Task: estimate the r²SCAN+rVV10 result for the band of the scissor of CH2 bonded to C and N (mixed with the antisymmetric deformation of CH3 bonded to C; antisymmetric deformation of CH3 bonded to N; 2 modes per cell) at the reacting site after the step Hf(NEtMe)4 → Hf(NEtMe)3* + NEtMe* on Si(100)-p(2×2) (clean, buckled dimers) (supercell cross-section 1.2 nm²) (remark: the product may have lower forms).
Answer: lowest harmonic frequency in the band 1451 cm^-1 and harmonic wave number of the uppermost mode in the band 1472 cm^-1

Task: estimate the a collision-limit estimate on PBE0-D3(BJ) result for the gas-phase reaction GaEtCl2 → GaEtCl + Cl (remark: not checked against measurements).
Answer: log10 of an upper bound on the high-pressure rate constant in s⁻¹ at 200 °C -28.7, log10 of an upper bound on the high-pressure rate constant in s⁻¹ at 300 °C -20.6 and log10 of an upper bound on the high-pressure rate constant in s⁻¹ at 400 °C -14.9

Task: estimate the PBEsol + non-self-consistent spin-orbit coupling on rescaled r²SCAN geometries result for a free-standing 1.04 nm thick (100) film of RuAl in Pm-3m (7 atomic layers, both faces Al-terminated).
Answer: density of states at the Fermi level 0.541 states/(eV atom)

Task: estimate the scalar-relativistic MP2 result for a free pair of neutral helium and nitrogen atoms (lowest state found, E(AB) − E(A) − E(B)) (remark: not checked against measurements).
Answer: interatomic potential at 0.25 Å 264.5 eV, interatomic potential at 0.3 Å 176.8 eV, interatomic potential at 0.35 Å 120.5 eV, interatomic potential at 0.4 Å 83.32 eV, interatomic potential at 0.45 Å 58.37 eV and interatomic potential at 0.5 Å 41.41 eV

Task: estimate the optB88-vdW//rev-vdW-DF2 result for the reaction RhF6(g) + 3 H2(g) → Rh(s) + 6 HF(g) (remark: this method missed its lab check, putting depositions too far uphill).
Answer: electronic reaction energy ΔE$_{r}$ -6.94 eV, Gibbs reaction energy at 200 °C, all gases at 1 bar each -8.14 eV, Gibbs reaction energy at 300 °C, all gases at 1 bar each -8.47 eV and Gibbs reaction energy at 400 °C, all gases at 1 bar each -8.79 eV

Task: estimate the transition-state theory on PBE0-D3(BJ) result for the gas-phase reaction Sn(OiPr)4 → SnH(OiPr)3 + Me2CO (remark: not checked against measurements).
Answer: log10 of the high-pressure-limit rate constant in s⁻¹ at 200 °C -5.3, log10 of the high-pressure-limit rate constant in s⁻¹ at 300 °C -1.8 and log10 of the high-pressure-limit rate constant in s⁻¹ at 400 °C 0.6

Task: estimate the PBE0-D3(BJ) result for gaseous SiCl2I2.
Answer: molecular dipole 0.51 D, orbital energy of the HOMO, ε$_{HOMO}$ -7.93 eV, calculated energy gap between the HOMO and LUMO 5.90 eV, zero-point energy 14.9 kJ/mol and entropy S°(T) at T = 298 K 385 J/(mol K)

Task: estimate the DFT (r2SCAN) result for an In atom (neighbours O at 2.04, 2.04, 2.14, 2.15 and 2.31 Å; nearest metal Ga at 2.84 Å; 2.7 Å from the defect) at interstitial H (charge +1; as a hydroxyl; nearest metals Ga at 2.4 Å, Ga at 2.6 Å, In at 2.7 Å, In at 2.8 Å and In at 2.8 Å) in am-InGaZnO$_{4}$ (remark: not checked against measurements; a learned potential made the glass; without the cell's charged background, about 0.2 eV higher per unit of positive charge; with the core hole its sign may differ).
Answer: initial-state In 1s core-level shift (CLS) from the mean In binding energy in the defect-free film 0.60 eV and initial-state In 1s core-level binding energy shift relative to the same atom in the defect-free structure 0.47 eV

Task: estimate the DFT (r2SCAN) result for tetragonal (P42/nmc) HfO2 with Al on 6.25% of the cation sites and compensating vacancies on 1.56% of the O sites (clamped to the polar phase's (001) plane at -3% biaxial strain, in its own lowest orientation, one quasi-random Hf30Al2O63 cell) (remark: not checked against measurements; the tetragonal cell is distorted, and is tetragonal only on average).
Answer: mean electronic dielectric constant 4.60

Q: What does r²SCAN on PBEsol geometries give for Si randomly substituted for Hf in cubic hafnium mononitride in Fm$\bar{3}$m (c = 5.8/100 per lattice site, or 12% relative to Hf sites only)?
A: The approximate relative contribution of hafnium to the PDOS at E$_{F}$ is 80 %, the approximate relative contribution of nitrogen to the PDOS at E$_{F}$ is 17 % and the approximate relative contribution of silicon to the PDOS at E$_{F}$ is 3 %.

Q: What does PBEsol on r²SCAN geometries give for Mg on Mo's site at the stacking fault on (110) in MoSi2 in I4/mmm (with a shift of 1/4[1-11]) (remark: not checked against measurements)?
A: The E$_{seg}$ at the site nearest the fault plane, negative for binding is 0.250 eV and the segregation energy at the lowest-energy site near the fault (negative = bound) is -0.136 eV.

Task: estimate the DFT (r2SCAN) result for chlorine incorporated in place of oxygen in an amorphous In-Zn-O network (In-to-Zn ratio of 1 to 3) (O site with d(O–Zn) = 2.02 Å and d(O–In) = 2.11, 2.11, 2.45 Å in the defect-free cell, ε$_{F}$ at CBM, μ = ½E(Cl$_{2}$) and ½E(O$_{2}$)) (remark: a learned potential made the glass; not checked against measurements; one site in one model).
Answer: energy required to form the defect in charge state +1 1.50 eV

Q: What does DFT (r2SCAN) give for Y on Sn's site next to interstitial H in alpha-SnO in P4/nmm (charge 0, C4v symmetry, local vibrational mode: the 2nd highest of 2, a bend or wag of H across its bond to Y, 2-fold degenerate)?
A: The proportion of the vibrational mode's kinetic energy localised on the hydrogen of the defect is 0.72.

Q: What does HSE06 at r²SCAN's lattice give for a vacancy of Zn next to interstitial H in wurtzite ZnO in P63mc (charge -1, Cs symmetry, local vibrational mode: the highest of 5 found about its light atoms, mainly a stretch of O-H) (remark: further local modes may be missing)?
A: The vibrational frequency in the harmonic approximation is 3581 cm^-1.

Task: estimate the r²SCAN+rVV10 result for SOCl2 adsorbed on bare cubic TaN(100), distorted (coverage 0.65 per nm², reacted: split into SO (on Ta) and 2 × Cl (on Ta), 2 S-Cl bonds opened) (remark: this method missed its lab check; distant slab atoms move, so it may depend on the cell's size; the thin slab distorts; the surface is metastable, as it has a lower form).
Answer: reactive adsorption energy from the gas (negative if exothermic) -8.25 eV

Task: estimate the HSE06 on r²SCAN geometries result for an O atom (neighbours Zn at 2.05 Å (which has 4 O), Zn at 2.06 Å (4 O), In at 2.13 Å (5 O), In at 2.38 Å (5 O); 2.29 Å from the defect) at an O vacancy holding one H (charge +1; as H on metal; the missing O was bonded to 3 In and 1 Ga; nearest metals Ga at 1.8 Å, In at 2.4 Å, In at 2.5 Å, In at 2.5 Å and Ga at 3.6 Å) in amorphous In-Ga-Zn-O (In:Ga:Zn = 2:1:2) (remark: such values missed their lab check; a learned potential made the glass).
Answer: oxygen-17 quadrupolar coupling C_Q -2.89 MHz and electric field gradient asymmetry parameter 0.62